Computed values

With OFR2, we obtain for Ge substituting for Zn in chalcopyrite ZnSnAs2 (I-42d) (1 in 8) (remark: doubtful: it includes the strain energy of another functional's geometry) an energy of substitution of 1.76 eV.